DFT results

## ZrO2:Ga (Pca2₁, 12.5% cation-site substitution, 3.12% of O sites vacant for charge balance), (111) film at 0% biaxial strain, one quasi-random Zr28Ga4O62 cell, single domain, axis 1 the long one and 3 along the polarization as counted from fluorite
DFT (LDA) results
remark: not checked against measurements; the polar phase is strongly distorted
piezoelectric constant d33,f of a clamped film (along its normal): -3.02 pm/V

## Al- and P-codoped o-Hf0.5Zr0.5O2 (Pca2₁), Al at 6.25% and P at 6.25% of the cation sublattice, stress-free, one quasi-random Hf14Zr14Al2P2O64 cell, single domain, axis 1 the long one and 3 along the polarization as counted from fluorite
r2SCAN+rVV10 results
remark: not checked against measurements; functionals disagree widely
piezoelectric constant d33,f of a clamped film (along c): -2.35 pm/V

## polar orthorhombic (Pca21) Hf0.25Zr0.75O2 with Ga on 12.5% of the cation sites and compensating vacancies on 3.12% of the O sites, stress-free, one quasi-random Zr21Hf7Ga4O62 cell, single domain, axis 1 the long one and 3 along the polarization as counted from fluorite
DFT (r2SCAN) results
remark: not checked against measurements; the polar phase is strongly distorted
piezoelectric constant d33,f of a clamped film (along c): -3.70 pm/V

## Ge- and Ce-codoped o-Hf0.5Zr0.5O2 (Pca2₁), Ge at 6.25% and Ce at 6.25% of the cation sublattice, stress-free, one quasi-random Hf14Zr14Ge2Ce2O64 cell, single domain, axis 1 the long one and 3 along the polarization as counted from fluorite
DFT (LDA) results
remark: not checked against measurements
piezoelectric constant d33,f of a clamped film (along c): -5.44 pm/V